crystal & method & lattice parameter a [Å] & c-axis lattice parameter [Å] & density [g/cm³] & average nearest-neighbor distance ⟨dNN⟩ [Å] & shortest Sb–neighbor distance in the first coordination shell [Å] & maximum distance from Sb to its first-shell neighbors [Å] & experimental value \\
\hline
hexagonal Na₃Sb & DFT (PBEsol) & 5.316 & 9.455 & 2.738 & 3.107 & 3.069 & 3.453 & a = 5.36, c = 9.5 Å (α, hexagonal), density = 2.67 g/cm³ (hexagonal, calculated density) \\